{"compound": "O-vacancy defect near the Al2O3–In0.5Ga0.5As(001) (cation-terminated) interface", "system": "5.8 Å into the amorphous Al2O3 from interface 2, the lower cation-terminated (001) face of In0.5Ga0.5As against Al2O3, at a site bonded to 3 Al", "method": "HSE06", "remark": "one site in one model; one charge is only metastable; a nearby site is lower; a lower state of another sort isn't counted; not converged with the cell's size; a lower structure may be missing; this method missed its lab check", "+2/+1 trap level above the In0.5Ga0.5As valence band edge [eV]": 0.56, "(+2/+1) charge transition level below the CBM of In0.5Ga0.5As [eV]": -0.04, "Fermi level above the amorphous Al2O3 VBM at which charge states +2 and +1 have equal formation energy [eV]": 2.74, "energy from the +2/+1 transition level up to the amorphous Al2O3 CBM [eV]": 2.70}